First-principles data

Ti4CuAg (P4/mmm), on the lattice of Ti4AuAg by DFT (PBEsol) -> D(E) averaged from about 0.2 eV below to about 0.2 eV above E_F 0.670 states/eV per atom
ordered InP0.2As0.8 (I-4m2) by SOGGA11 -> VRH shear modulus G 19.03 GPa, VRH Young's modulus 51.35 GPa, stiffness matrix element C11 87.24 GPa, stiffness matrix element C12 34.85 GPa, stiffness matrix element C13 48.70 GPa, stiffness matrix element C33 71.38 GPa
Mg3PbSeTe3 (Pmm2) by EV93 -> calculated VBM–CBM gap 1.8 eV
zinc-blende CdS (F-43m), +1.5% uniaxial strain along [111], other dimensions held by GW (G0W0@HSE06) -> calculated direct gap E_g,dir 2.433 eV; vs lab value: unstrained CdS (sphalerite, F-43m): band gap = 2.4 eV
Al2AuTi3 (P4/mmm) by DFT (PBEsol) -> crystallographic density D_x 6.869 g/cm3, average nearest-neighbor distance ⟨d_NN⟩ 2.802 angstrom, unit cell dimension a 2.824 angstrom, lattice constant c 11.96 angstrom, average nearest-neighbor distance at the 12-coordinate Au site 2.841 angstrom
Pd2NiNb3Ti6 (Cmmm) by DFT-LDA -> D(E) averaged from about 0.4 eV below to about 0.4 eV above E_F 1.060 states/eV per atom
Zn2BeMgS4 (R3m) by DFT (PBEsol) -> V/N 19 Å3/atom
LaYPdCu (Amm2) by r2SCAN+SOC -> ΔE_f -0.5 eV atom⁻¹
zinc-blende MgSe (F-43m), +0.75% biaxial strain in the (111) plane by DD-r2SCANH -> calculated VBM–CBM gap 4.4 eV; vs lab value: unstrained MgSe (zincblende, F-43m): band gap = 4.0 eV
YNbO4 (I41/amd) by r2SCAN meta-GGA -> crystallographic density D_x 4.669 g/cm3, average nearest-neighbor distance ⟨d_NN⟩ 1.916 angstrom, unit cell dimension a 7.244 angstrom, lattice constant c 6.664 angstrom, average distance from Nb to its 4 nearest neighbors 1.843 angstrom; vs lab value: YNbO4 (C2/c): density = 5.52 g/cm³
Al5As3Se3 (Pmm2) by HSEsol -> calculated direct gap E_g,dir 2.039 eV
SnCuLiMgS4 (I-4), +2% biaxial strain parallel to (001) by HSE06 hybrid DFT -> strain along the (001) plane normal -2.594 %